Simulation summary

Task: estimate the HSE06+SOC result for conduction electrons in barium yttrium oxide [Pnma].
Answer: Seebeck coefficient α for a doping density of 1e+21/cm³ at room temperature -19 uV/K

Task: estimate the r2SCAN+SOC result for valence-band holes in Pt3In2 [P63/mmc] (remark: The undoped crystal's own electrons and holes change the coefficient by 10 μV/K or more up to 10²¹ per cm³ at 300 K, up to 10²¹ at 600 K and up to 10²¹ at 900 K, and the second set's often at heavier doping and lower temperature too. Those values, of which some even have their sign reversed, hang on the overlap, and on giving electrons and holes the same relaxation time).
Answer: Seebeck coefficient α for a doping density of 1e+20/cm³ at room temperature 5 uV/K

Task: estimate the HSE06+SOC result for conduction electrons in SbAs3Se6 [P21/m].
Answer: Seebeck coefficient α for a doping density of 1e+21/cm³ at room temperature -16 uV/K

Q: What does HSE06+SOC give for valence-band holes in Zn4B6O12Se [I-43m]?
A: The Seebeck coefficient α for a doping density of 1e+18/cm³ at room temperature is 727 uV/K, the Seebeck coefficient α for a doping density of 1e+19/cm³ at room temperature is 529 uV/K, the Seebeck coefficient α for a doping density of 1e+20/cm³ at room temperature is 335 uV/K and the Seebeck coefficient α for a doping density of 1e+21/cm³ at room temperature is 166 uV/K.

Task: estimate the r2SCAN+SOC result for valence-band holes in Mg2Rh5AlB2 [P4/mbm] (remark: The undoped crystal's own electrons and holes change the coefficient by 10 μV/K or more up to 10²¹ per cm³ at 300 K, up to 10²¹ at 600 K and up to 10²¹ at 900 K, and the second set's often at heavier doping and lower temperature too. Those values hang on the overlap, and on giving electrons and holes the same relaxation time. r2SCAN can close a real gap).
Answer: Seebeck coefficient α for a doping density of 1e+18/cm³ at room temperature 8 uV/K, Seebeck coefficient α for a doping density of 1e+19/cm³ at room temperature 8 uV/K and Seebeck coefficient α for a doping density of 1e+20/cm³ at room temperature 8 uV/K

Task: estimate the HSE06+SOC result for conduction electrons in Ba3AlSb3 [Cmce].
Answer: Seebeck coefficient α for a doping density of 1e+21/cm³ at room temperature -36 uV/K

Task: estimate the r2SCAN+SOC result for valence-band holes in PbBi4Te7 [P-3m1] (remark: The undoped crystal's own electrons and holes change the coefficient by 10 μV/K or more up to 10¹⁹ per cm³ at 300 K, up to 10²⁰ at 600 K and up to 10²⁰ at 900 K, and the second set's often at heavier doping and lower temperature too. Those values hang on the gap, and on giving electrons and holes the same relaxation time. r2SCAN usually makes a gap too narrow. HSE06 gives these bands a gap of 0.07 eV).
Answer: Seebeck coefficient α for a doping density of 1e+21/cm³ at room temperature 21 uV/K

Task: estimate the HSE06+SOC result for holes in CuAlBr4 [P-42c].
Answer: Seebeck coefficient α for a doping density of 1e+18/cm³ at room temperature 611 uV/K, Seebeck coefficient α for a doping density of 1e+19/cm³ at room temperature 415 uV/K, Seebeck coefficient α for a doping density of 1e+20/cm³ at room temperature 237 uV/K and Seebeck coefficient α for a doping density of 1e+21/cm³ at room temperature 127 uV/K

Task: estimate the HSE06+SOC result for valence-band holes in YInF6 [Fm-3m].
Answer: Seebeck coefficient α for a doping density of 1e+18/cm³ at room temperature 824 uV/K, Seebeck coefficient α for a doping density of 1e+19/cm³ at room temperature 625 uV/K, Seebeck coefficient α for a doping density of 1e+20/cm³ at room temperature 427 uV/K and Seebeck coefficient α for a doping density of 1e+21/cm³ at room temperature 229 uV/K

Task: estimate the HSE06+SOC result for conduction electrons in Ba2LaSnS5 [Cmc21].
Answer: Seebeck coefficient α for a doping density of 1e+18/cm³ at room temperature 2 uV/K and Seebeck coefficient α for a doping density of 1e+19/cm³ at room temperature 2 uV/K

Task: estimate the HSE06+SOC result for holes in Ca3Al2Si2 [Immm].
Answer: Seebeck coefficient α for a doping density of 1e+21/cm³ at room temperature -3 uV/K

Q: What does r2SCAN+SOC give for conduction electrons in HfGa2 [I41/amd] (remark: The undoped crystal's own electrons and holes change the coefficient by 10 μV/K or more up to 10²¹ per cm³ at 300 K, up to 10²¹ at 600 K and up to 10²¹ at 900 K, and the second set's often at heavier doping and lower temperature too. Those values, of which some even have their sign reversed, hang on the overlap, and on giving electrons and holes the same relaxation time. HSE06 gives these bands no gap)?
A: The Seebeck coefficient α for a doping density of 1e+18/cm³ at room temperature is 4 uV/K, the Seebeck coefficient α for a doping density of 1e+19/cm³ at room temperature is 4 uV/K, the Seebeck coefficient α for a doping density of 1e+20/cm³ at room temperature is 3 uV/K and the Seebeck coefficient α for a doping density of 1e+21/cm³ at room temperature is 2 uV/K.

Task: estimate the HSE06+SOC result for holes in C4H14F5N2Sc [Ibam] (remark: The holes are so heavy that they may hop rather than move in bands, which the calculation assumes).
Answer: Seebeck coefficient α for a doping density of 1e+18/cm³ at room temperature 782 uV/K, Seebeck coefficient α for a doping density of 1e+19/cm³ at room temperature 584 uV/K, Seebeck coefficient α for a doping density of 1e+20/cm³ at room temperature 385 uV/K and Seebeck coefficient α for a doping density of 1e+21/cm³ at room temperature 188 uV/K

Q: What does r2SCAN+SOC give for valence-band holes in Na6Ge2S7 [C2/c] (remark: The holes are so heavy that they may hop rather than move in bands, which the calculation assumes)?
A: The Seebeck coefficient α for a doping density of 1e+21/cm³ at room temperature is 132 uV/K.

Task: estimate the HSE06+SOC result for electrons in SrP8N14 [Cmcm].
Answer: Seebeck coefficient α for a doping density of 1e+18/cm³ at room temperature -500 uV/K, Seebeck coefficient α for a doping density of 1e+19/cm³ at room temperature -304 uV/K, Seebeck coefficient α for a doping density of 1e+20/cm³ at room temperature -125 uV/K and Seebeck coefficient α for a doping density of 1e+21/cm³ at room temperature -35 uV/K

Q: What does r2SCAN+SOC give for valence-band holes in CsCuZrSe3 [Cmcm] (remark: The undoped crystal's own electrons and holes change the coefficient by 10 μV/K or more up to 10¹⁹ per cm³ at 600 K and up to 10¹⁹ at 900 K, and the second set's often at heavier doping and lower temperature too. Those values hang on the gap, and on giving electrons and holes the same relaxation time. r2SCAN usually makes a gap too narrow. HSE06 gives these bands a gap of 0.95 eV)?
A: The Seebeck coefficient α for a doping density of 1e+21/cm³ at room temperature is 27 uV/K.

Task: estimate the HSE06+SOC result for valence-band holes in hexaindium heptasulfide [P21/m].
Answer: Seebeck coefficient α for a doping density of 1e+21/cm³ at room temperature 15 uV/K

Task: estimate the HSE06+SOC result for valence-band holes in AgCu2PS4 [I-42m].
Answer: Seebeck coefficient α for a doping density of 1e+18/cm³ at room temperature 688 uV/K, Seebeck coefficient α for a doping density of 1e+19/cm³ at room temperature 490 uV/K, Seebeck coefficient α for a doping density of 1e+20/cm³ at room temperature 299 uV/K and Seebeck coefficient α for a doping density of 1e+21/cm³ at room temperature 135 uV/K

Q: What does HSE06+SOC give for holes in CsReF8 [P4/nmm] (remark: The holes are so heavy that they may hop rather than move in bands, which the calculation assumes)?
A: The Seebeck coefficient α for a doping density of 1e+18/cm³ at room temperature is 844 uV/K, the Seebeck coefficient α for a doping density of 1e+19/cm³ at room temperature is 646 uV/K, the Seebeck coefficient α for a doping density of 1e+20/cm³ at room temperature is 447 uV/K and the Seebeck coefficient α for a doping density of 1e+21/cm³ at room temperature is 244 uV/K.

Q: What does HSE06+SOC give for valence-band holes in PdGeS3 [C2/m]?
A: The Seebeck coefficient α for a doping density of 1e+18/cm³ at room temperature is 528 uV/K, the Seebeck coefficient α for a doping density of 1e+19/cm³ at room temperature is 331 uV/K, the Seebeck coefficient α for a doping density of 1e+20/cm³ at room temperature is 144 uV/K and the Seebeck coefficient α for a doping density of 1e+21/cm³ at room temperature is 53 uV/K.

Task: estimate the r2SCAN+SOC result for valence-band holes in Sc2Pt3Si2 [Pbam] (remark: The undoped crystal's own electrons and holes change the coefficient by 10 μV/K or more up to 10²¹ per cm³ at 300 K, up to 10²¹ at 600 K and up to 10²¹ at 900 K, and the second set's often at heavier doping and lower temperature too. Those values hang on the overlap, and on giving electrons and holes the same relaxation time. HSE06 gives these bands no gap).
Answer: Seebeck coefficient α for a doping density of 1e+18/cm³ at room temperature 9 uV/K, Seebeck coefficient α for a doping density of 1e+19/cm³ at room temperature 9 uV/K, Seebeck coefficient α for a doping density of 1e+20/cm³ at room temperature 9 uV/K and Seebeck coefficient α for a doping density of 1e+21/cm³ at room temperature 8 uV/K

Q: What does HSE06+SOC give for holes in YCuSeS [P3m1]?
A: The Seebeck coefficient α for a doping density of 1e+18/cm³ at room temperature is 502 uV/K, the Seebeck coefficient α for a doping density of 1e+19/cm³ at room temperature is 306 uV/K, the Seebeck coefficient α for a doping density of 1e+20/cm³ at room temperature is 132 uV/K and the Seebeck coefficient α for a doping density of 1e+21/cm³ at room temperature is 50 uV/K.

Task: estimate the r2SCAN+SOC result for holes in AlSnSe [R-3m] (remark: The undoped crystal's own electrons and holes change the coefficient by 10 μV/K or more up to 10²⁰ per cm³ at 300 K, up to 10²⁰ at 600 K and up to 10²¹ at 900 K, and the second set's often at heavier doping and lower temperature too. Those values, of which some even have their sign reversed, hang on the overlap, and on giving electrons and holes the same relaxation time. r2SCAN can close a real gap. HSE06 gives these bands no gap).
Answer: Seebeck coefficient α for a doping density of 1e+19/cm³ at room temperature 3 uV/K, Seebeck coefficient α for a doping density of 1e+20/cm³ at room temperature 5 uV/K and Seebeck coefficient α for a doping density of 1e+21/cm³ at room temperature 5 uV/K

Task: estimate the r2SCAN+SOC result for conduction electrons in BaSn2O3 [C2/c].
Answer: Seebeck coefficient α for a doping density of 1e+21/cm³ at room temperature -33 uV/K